Computed values

* CaGeSeO6 (P312): r²SCAN elastic constant C11 310 GPa, elastic constant C12 123 GPa, elastic constant C13 59.0 GPa, elastic constant C33 153 GPa, elastic constant C44 52.5 GPa, elastic constant C15 -21.0 GPa
* chalcopyrite BeSnN2: r²SCAN elastic constant C11 254 GPa, elastic constant C12 134 GPa, elastic constant C13 123 GPa, elastic constant C33 257 GPa, elastic constant C44 136 GPa, elastic constant C66 138 GPa
* La2BiO5 (C2): r²SCAN elastic constant C11 186 GPa, elastic constant C12 58.7 GPa, elastic constant C13 56.8 GPa, elastic constant C22 129 GPa, elastic constant C23 57.3 GPa, elastic constant C33 197 GPa
* ZrNbO4F (P2221): r²SCAN elastic constant C44 84.2 GPa, elastic constant C55 38.8 GPa, elastic constant C66 40.2 GPa
* BiAlTeCl4 (I-4): r2SCAN+rVV10 and r2SCAN elastic constant C16 0.0 GPa
* suolunite (Ca2Si2O5(OH)2·H2O) (Fdd2): r²SCAN elastic constant C44 46.1 GPa, elastic constant C55 47.8 GPa, elastic constant C66 47.3 GPa
* doubly ordered perovskite NaYNiWO6: r2SCAN+U and HSE06 elastic constant C44 74.2 GPa, elastic constant C55 70.2 GPa, elastic constant C66 78.2 GPa, elastic constant C15 4.7 GPa, elastic constant C25 -2.4 GPa, elastic constant C35 11.6 GPa
* InAlSb2 (P-4m2): r2SCAN+rVV10 and r2SCAN elastic constant C11 93.0 GPa, elastic constant C12 23.1 GPa, elastic constant C13 39.5 GPa, elastic constant C33 75.0 GPa, elastic constant C44 34.4 GPa, elastic constant C66 18.3 GPa
* Cu3VTe2Se2 (Cmm2): r²SCAN elastic constant C44 20.4 GPa, elastic constant C55 19.4 GPa, elastic constant C66 24.1 GPa
* CaBi2SnO6 (R3): r²SCAN elastic constant C11 148 GPa, elastic constant C12 104 GPa, elastic constant C13 35.2 GPa, elastic constant C33 97.9 GPa, elastic constant C44 30.9 GPa, elastic constant C14 6.3 GPa
* Ba5In4Te4S7 (Imm2): r2SCAN+rVV10 and r2SCAN elastic constant C11 77.6 GPa, elastic constant C12 26.6 GPa, elastic constant C13 24.9 GPa, elastic constant C22 55.1 GPa, elastic constant C23 22.5 GPa, elastic constant C33 55.2 GPa
* Na6MnTe4 (P63mc): r2SCAN+rVV10 and HSE06 elastic constant C11 38.4 GPa, elastic constant C12 21.7 GPa, elastic constant C13 14.9 GPa, elastic constant C33 27.8 GPa, elastic constant C44 8.3 GPa
* Cu3VO6 (Cmc21): r2SCAN and HSE06 elastic constant C11 201 GPa, elastic constant C12 34.6 GPa, elastic constant C13 63.2 GPa, elastic constant C22 60.6 GPa, elastic constant C23 12.4 GPa, elastic constant C33 166 GPa
* Ag2ZnSnTeS3 (Cm): r2SCAN+rVV10 and r2SCAN elastic constant C46 -0.8 GPa
* YNbIr2Sb2 (Pmn21): r²SCAN elastic constant C44 63.9 GPa, elastic constant C55 69.3 GPa, elastic constant C66 65.1 GPa
* Ba2WMoO8 (I-4): r²SCAN elastic constant C11 98.3 GPa, elastic constant C12 56.9 GPa, elastic constant C13 44.9 GPa, elastic constant C33 86.3 GPa, elastic constant C44 28.6 GPa, elastic constant C66 35.0 GPa
* CsNdNb2O7 (Pmc21): r²SCAN elastic constant C44 83.2 GPa, elastic constant C55 27.0 GPa, elastic constant C66 25.3 GPa
* SrAlON (Pca21): r²SCAN elastic constant C11 185 GPa, elastic constant C12 78.2 GPa, elastic constant C13 82.7 GPa, elastic constant C22 168 GPa, elastic constant C23 59.9 GPa, elastic constant C33 262 GPa
* FeCr2SeS3 (Cm): r2SCAN+U and HSE06 elastic constant C44 56.7 GPa, elastic constant C55 47.2 GPa, elastic constant C66 26.2 GPa, elastic constant C15 -3.7 GPa, elastic constant C25 3.6 GPa, elastic constant C35 -7.4 GPa
* YAuTe2 (Cm): r2SCAN+rVV10 and r2SCAN elastic constant C44 7.2 GPa, elastic constant C55 13.9 GPa, elastic constant C66 17.0 GPa, elastic constant C15 11.1 GPa, elastic constant C25 2.7 GPa, elastic constant C35 -7.9 GPa
* AuAsO4 (I-4): r²SCAN elastic constant C16 -7.3 GPa
* ZnNiMnO4 (P4122): r2SCAN+U and HSE06 elastic constant C11 305 GPa, elastic constant C12 117 GPa, elastic constant C13 155 GPa, elastic constant C33 252 GPa, elastic constant C44 92.7 GPa, elastic constant C66 55.0 GPa
* Cu8Fe2O5(PO4)4 (C2): r2SCAN+U and HSE06 elastic constant C46 -3.7 GPa
* Zn4P6N12Te (I-43m): r²SCAN elastic constant C11 254 GPa, elastic constant C12 124 GPa, elastic constant C44 101 GPa
* NiCr3(PO4)4 (Pm): r2SCAN+U and HSE06 elastic constant C46 1.0 GPa
* BaCoTeO6 (C2): r2SCAN+U and HSE06 elastic constant C11 217 GPa, elastic constant C12 92.3 GPa, elastic constant C13 57.6 GPa, elastic constant C22 211 GPa, elastic constant C23 56.4 GPa, elastic constant C33 133 GPa
* BaB2Se4 (Cc): r2SCAN+rVV10 and r2SCAN elastic constant C44 23.2 GPa, elastic constant C55 22.6 GPa, elastic constant C66 16.8 GPa, elastic constant C15 -9.7 GPa, elastic constant C25 -2.0 GPa, elastic constant C35 -23.7 GPa
* BaAg2ZrS4 (I222): r2SCAN+rVV10 and r2SCAN elastic constant C11 82.6 GPa, elastic constant C12 37.5 GPa, elastic constant C13 31.0 GPa, elastic constant C22 57.7 GPa, elastic constant C23 25.5 GPa, elastic constant C33 61.9 GPa
* Ca7NbSi4O17F (Pc): r²SCAN elastic constant C46 -2.2 GPa
* La6FeSn2S14 (P3): r2SCAN and HSE06 elastic constant C11 93.4 GPa, elastic constant C12 43.3 GPa, elastic constant C13 47.8 GPa, elastic constant C33 68.3 GPa, elastic constant C44 34.5 GPa, elastic constant C14 2.6 GPa
* Ag2In2SeS3 (C2): r2SCAN+rVV10 and r2SCAN elastic constant C46 -2.5 GPa
* MnSc2TiO6 (R3): r2SCAN+U and HSE06 elastic constant C11 313 GPa, elastic constant C12 157 GPa, elastic constant C13 109 GPa, elastic constant C33 252 GPa, elastic constant C44 72.2 GPa, elastic constant C14 14.2 GPa